Simulation summary

- Ti2Co3Al3 [P4mm, #99], Zn substituting for Al (Zn(Al)) (12-fold site), 1 in 12: DFT-LDA density of states within about 0.4 eV of the Fermi level 0.662 states/eV per atom
- hexagonal close-packed ruthenium: DFT-LDA density of states within about 0.4 eV of the Fermi level 0.803 states/eV per atom
- Hf2GaC [R3m, #160], neutral Ga on the C site (Ga(C)), 28-atom cell: DFT (PBEsol) density of states within about 0.4 eV of the Fermi level 0.429 states/eV per atom
- Ti2Pt12ZnGa [I4/mmm, #139]: WC density of states within about 0.4 eV of the Fermi level 0.550 states/eV per atom
- ScNi4Ga [F-43m, #216], Au substituting for Ni (Au(Ni)), 1 in 16: r2SCAN+rVV10 density of states within about 0.4 eV of the Fermi level 0.733 states/eV per atom
- NbCoAl5 [P4/mmm]: rVV10 density of states within about 0.4 eV of the Fermi level 0.503 states/eV per atom
- BaPd2Bi3 [R-3m, #166]: HISS density of states within about 0.4 eV of the Fermi level 0.289 states/eV per atom
- Nb2CN [Imm2, #44]: HSE06 hybrid DFT density of states within about 0.4 eV of the Fermi level 0.398 states/eV per atom
- SrPtCuZn [R3m, #160], Hg substituting for Zn (Hg(Zn)), 1 in 8: OFR2 (remark: doubtful) density of states within about 0.4 eV of the Fermi level 0.373 states/eV per atom
- V4C3 [Cmmm, #65]: DFT-LDA density of states within about 0.4 eV of the Fermi level 0.595 states/eV per atom
- NbV2W3Mo6 [Cmmm, #65]: r2SCAN meta-GGA density of states within about 0.4 eV of the Fermi level 0.528 states/eV per atom
- ScNiSn [Pnma, #62]: DFT (PBEsol) density of states within about 0.4 eV of the Fermi level 0.567 states/eV per atom
- RhO2 (rhodium dioxide) [Pa-3, #205]: WC density of states within about 0.4 eV of the Fermi level 0.656 states/eV per atom
- LaZn5Ga7 [C2, #5], neutral Ga-site vacancy (V(Ga)) (next to 5 Ga, 2 La and 5 Zn), 26-atom cell: HSE06 hybrid DFT density of states within about 0.4 eV of the Fermi level 0.287 states/eV per atom
- ZrMoN2 [P-6m2, #187], S substituting for N (S(N)) (next to 3 Mo and 2 Zr), 1 in 16: r2SCAN+SOC density of states within about 0.4 eV of the Fermi level 0.433 states/eV per atom
- ordered Mg0.5Zn0.5Rh2Ga [P4/mmm, #123]: r2SCAN meta-GGA density of states within about 0.4 eV of the Fermi level 0.285 states/eV per atom
- Ta5GaSi2 [Fmmm, #69], Cd substituting for Ga (Cd(Ga)), 1 in 4: r2SCAN meta-GGA density of states within about 0.4 eV of the Fermi level 0.275 states/eV per atom
- Nb2CSe2 [P-3m1, #164]: DFT-LDA density of states within about 0.4 eV of the Fermi level 0.257 states/eV per atom
- Ca2Pt3NiGe4 [C222, #21], Sn substituting for Ge (Sn(Ge)) (site 2 of 3), 1 in 12: DFT (PBEsol) density of states within about 0.4 eV of the Fermi level 0.515 states/eV per atom
- B2 NiMn [Pm-3m], Zn substituting for Mn, 25% Zn: DFT (PBEsol) density of states within about 0.4 eV of the Fermi level 0.727 states/eV per atom, spin polarisation near the Fermi level -30.22 %, net spin moment of the cell 12.99 μB, largest spin moment on one atom 3.379 μB
- MnRh2Ga [P4/mmm, #123], In substituting for Ga (In(Ga)), 1 in 8: DFT (PBEsol) density of states within about 0.4 eV of the Fermi level 0.496 states/eV per atom, spin polarisation near the Fermi level 54.73 %, net spin moment of the cell 32.68 μB, largest spin moment on one atom 3.530 μB
- Sc2CoSi2 [C2/m, #12]: DFT (PBEsol) density of states within about 0.4 eV of the Fermi level 0.690 states/eV per atom
- YTi2Pd9 [P4/mmm], Pt substituting for Pd (site 4 of 4), 1 in 18: DFT (PBEsol) density of states within about 0.4 eV of the Fermi level 0.354 states/eV per atom
- W3Ir [Pm-3n, #223]: optB88-vdW density of states within about 0.4 eV of the Fermi level 1.014 states/eV per atom